Simulation summary

We ran r2SCAN+rVV10 on the reaction BuNH2 → C4H10N* + H* (by C-H scission; BuNH2 = butylamine) on pristine W(110) (1.13 nm² supercell) and found that its q_B(reacting W, TS) from Bader charge analysis is 0.25 e, its q_B(reacting C, TS) from Bader charge analysis is -0.20 e and its q_B(reacting H, TS) from Bader charge analysis is -0.17 e.